At the r2SCAN+rVV10 level, orthorhombic GaInS₂ [Pnma, orthorhombic] shows a bulk modulus B0 of 36 GPa.
At the DFT-r2SCAN level, TiW2Tc [F-43m] shows a bulk modulus B0 of 269 GPa.